First-principles data

PET-OMat-S (machine-learned potential) run on Ti2Cu5Pd [I4/mmm] finished: volume = 14 Å³ per atom